DFT results

PBEsol (partly with r2SCAN force constants) + T-matrix and Boltzmann transport gives a C_Ga center in gallium(III) phosphide (charge state +1, free-carrier scattering neglected, defect concentration 1 × 10²⁰ cm⁻³) (remark: the same calculation in r2SCAN missed its lab check on dopants that give free carriers; the defect's scattering is probably a little low) a lattice thermal conductivity at 300 K (free paths limited by boundaries to 20 nm) of 6.27 W/(m K), a lattice thermal conductivity at 300 K (free paths limited by boundaries to 100 nm) of 13.9 W/(m K) and a lattice thermal conductivity at 300 K (free paths limited by boundaries to 1000 nm) of 30.5 W/(m K).